Calculated properties

Q: What does r²SCAN give for orthorhombic PtTbGe<sub>2</sub> in Immm?
A: The nearest-neighbour Ge–Ge distance is 2.39 Å, the closest Pt–Ge contact distance is 2.48 Å and the closest Tb–Ge contact distance is 3.00 Å.

Task: estimate the r2SCAN+U shifted to the HSE06 gap result for rhombohedral lead nickelate in R3c.
Answer: theoretical absorption onset relative to the band gap 0.31 eV, threshold energy for direct absorption of 10 per micrometer 2.46 eV, optical absorption coefficient for vertical transitions at a wavelength of 589 nm 6.4 per μm and maximum theoretical PV efficiency for a 0.5-micrometer-thick absorber (direct absorption only) 23.0 %

Q: What does r²SCAN give for rhombohedral In<sub>4</sub>Ra<sub>3</sub>O<sub>9</sub> in R-3m?
A: The average Bader charge of Ra is 1.59 e, the average Bader charge of In is 1.90 e and the average Bader charge of O is -1.38 e.

Task: estimate the r2SCAN+rVV10 result for C9H9Cl3 in P-1.
Answer: average atomic basin volume of carbon from Bader analysis 9.3 Å3, average atomic basin volume of hydrogen from Bader analysis 6.2 Å3 and average atomic basin volume of chlorine from Bader analysis 27.2 Å3

Task: estimate the r2SCAN+U result for angelellite (Fe<sub>4</sub>O<sub>11</sub>As<sub>2</sub>) in P-1.
Answer: B/G 2.00, compressional wave velocity 6.78 km s⁻¹, shear-wave speed c<sub>s</sub> 3.71 km s⁻¹, average elastic wave velocity v<sub>m</sub> 4.14 km s⁻¹, T<sub>D</sub> 550 K and κ<sub>L</sub>,min 1.6 W/m·K

Task: estimate the r²SCAN result for cubic AuSrSi in P2<sub>1</sub>3.
Answer: closest Au–Si contact distance 2.43 Å and closest Sr–Si contact distance 3.21 Å

Q: What does r²SCAN give for orthorhombic GaRh<sub>5</sub>Ti<sub>2</sub> in Pbam?
A: The electronic density of states at the Fermi level N(E<sub>F</sub>) is 0.56 per eV per atom.

Q: What does r2SCAN+rVV10 give for orthorhombic Zn<sub>2</sub>Cd<sub>3</sub>TeSe<sub>4</sub> in Imm2?
A: The B/G is 2.90, the compressional wave velocity is 3.76 km s⁻¹, the shear-wave speed c<sub>s</sub> is 1.83 km s⁻¹, the average elastic wave velocity v<sub>m</sub> is 2.05 km s⁻¹, the T<sub>D</sub> is 204 K and the κ<sub>L</sub>,min is 0.46 W/m·K.

Task: estimate the r2SCAN+rVV10 result for hexagonal BaNaP in P-62m.
Answer: magnitude of C<sub>Q</sub>(Ba) 67.9 MHz and highest NQR transition frequency for Ba 34.0 MHz

Q: What does r²SCAN give for tetragonal CuPt<sub>2</sub>Mn in I4/mmm?
A: The bulk resistivity times mean free path along the axis where the product is largest is 13.8 ×10⁻¹⁶ Ω m².

Task: estimate the r²SCAN result for monoclinic AgSr<sub>2</sub>Ge in P2<sub>1</sub>/m.
Answer: compression modulus 35 GPa

Task: estimate the r2SCAN+rVV10 result for monoclinic C<sub>3</sub>H<sub>5</sub>LiO<sub>4</sub> in P2<sub>1</sub>/c.
Answer: E<sub>f</sub> -0.93 eV atom⁻¹

Task: estimate the r2SCAN+rVV10 result for CsRbMoSe4 in P21/m.
Answer: ΔE(VB1–VB2) 0.00 eV

Task: estimate the r²SCAN result for LaZnGa6 in P4/mmm.
Answer: average atomic basin volume of lanthanum from Bader analysis 23.4 Å3, average atomic basin volume of zinc from Bader analysis 15.6 Å3 and average atomic basin volume of gallium from Bader analysis 19.4 Å3

Q: What does r²SCAN give for tetragonal SnTaRh<sub>2</sub> in I4/mmm?
A: The principal component of the electric field gradient at the tin site is 10.4 ×10²¹ V/m² and the η<sub>Q</sub>(Sn) is 0.00.

Q: What does r2SCAN+rVV10 give for Y7FeCl12 in R-3?
A: The E<sub>f</sub> is -2.18 eV atom⁻¹.

Task: estimate the r²SCAN result for rhombohedral NbEuF<sub>6</sub> in R-3m.
Answer: atomic volume 20.9 Å^3/atom

Q: What does r2SCAN+rVV10 give for AgHg2InTe4 in I-42m?
A: The closest Ag–Te contact distance is 2.77 Å, the closest In–Te contact distance is 2.81 Å and the closest Hg–Te contact distance is 2.83 Å.

Q: What does r²SCAN give for monoclinic Mo<sub>2</sub>Tm<sub>2</sub>C<sub>3</sub> in C2/m?
A: The elastic tensor component C<sub>11</sub> is 338 GPa, the elastic tensor component C<sub>12</sub> is 110 GPa, the elastic tensor component C<sub>13</sub> is 112 GPa, the elastic tensor component C<sub>22</sub> is 310 GPa, the elastic tensor component C<sub>23</sub> is 92.9 GPa and the elastic tensor component C<sub>33</sub> is 292 GPa.

Q: What does r²SCAN give for hexagonal Pd<sub>2</sub>Mg<sub>3</sub>Y in P6/mmm?
A: The ħω_p is 5.15 eV, the r.m.s. Fermi speed is 6.28 ×10⁵ m/s, the ρλ is 12.7 ×10⁻¹⁶ Ω m², the lowest free-carrier plasma energy is 4.61 eV, the highest plasma frequency ω<sub>p</sub> in any direction is 6.10 eV and the figure of merit ρλ along the optimal transport axis is 9.96 ×10⁻¹⁶ Ω m².

Q: What does r²SCAN give for tetragonal BiRh<sub>4</sub>Sr<sub>2</sub>Sb<sub>3</sub> in P-4m2?
A: The DOS at E<sub>F</sub> with SOC is 0.58 per eV per atom.

Q: What does r²SCAN give for tetragonal Pd<sub>5</sub>CoP in P4/mmm?
A: The absorption cross section per unit volume of a small sphere in water from 400 to 700 nm is 14 μm²/μm³ and the absorption cross section per unit volume of a small sphere in water from 700 to 1350 nm is 4.3 μm²/μm³.

Task: estimate the r2SCAN+U result for orthorhombic U<sub>2</sub>CeO<sub>6</sub> in Immm.
Answer: closest U–O contact distance 2.34 Å and closest Ce–O contact distance 2.39 Å

Task: estimate the r²SCAN result for orthorhombic barium peroxide in Pnma.
Answer: elastic tensor component C<sub>11</sub> 103 GPa, elastic tensor component C<sub>12</sub> 44.3 GPa, elastic tensor component C<sub>13</sub> 44.2 GPa, elastic tensor component C<sub>22</sub> 146 GPa, elastic tensor component C<sub>23</sub> 36.2 GPa and elastic tensor component C<sub>33</sub> 105 GPa